Computed values

formula  symmetry  system  theory  remark  result
KNaS  Pnma  interstitial K, in the growth that favours it most  r2SCAN with HSE06 band edges  -  defect formation energy at the valence band maximum (q = +1) -0.94 eV
AgPt2Ni  R3m  -  r2SCAN+SOC  -  magnetocrystalline anisotropy coefficient 1.95 MJ/m³; E_MAE 0.72 meV per magnetic atom; magnetocrystalline anisotropy field μ₀H_A 18 T; magnetic hardness parameter κ 5.83; upper limit of the energy product 14 kJ/m³
C14H12CdN8S2  P-1  -  r2SCAN+SOC  The holes are so heavy that they may hop rather than move in bands, which the calculation assumes  undoped Seebeck coefficient along the best-conducting direction at 900 K -930 uV/K; undoped Seebeck coefficient along the second-best conducting direction at 900 K -1049 uV/K; zero-doping Seebeck coefficient at 900 K in the third most conductive principal direction 93 uV/K
SnSr2O2Se2  C2/m  positive charge carriers (holes)  HSE06+SOC  -  thermopower at 600 K for a doping level of 1e+18 cm⁻³ 708 uV/K; thermopower at 600 K for a doping level of 1e+19 cm⁻³ 509 uV/K; thermopower at 600 K for a doping level of 1e+20 cm⁻³ 312 uV/K; thermopower at 600 K for a doping level of 1e+21 cm⁻³ 127 uV/K
CdZnTe2(001) with a Zr3Si2 overlayer  -  -  r²SCAN  -  specific interfacial energy 0.22 J m⁻²
AlZn2AuBa  I4mm  -  r²SCAN  -  Vzz at the Au nucleus -11.7 ×10²¹ V/m²; EFG asymmetry parameter η at the Au site 0.00
wolframite-type NbInO4  -  native In interstitial, growth conditions most conducive to defect formation  r2SCAN with HSE06 band edges  further charges may be stable  defect formation energy at the valence band maximum (q = +1) 0.96 eV
LuTc on amorphous SiO2  -  -  r²SCAN  a learned potential made the glass; the effective work function missed its lab check  work of separation W_sep without relaxation 2.641 J m⁻²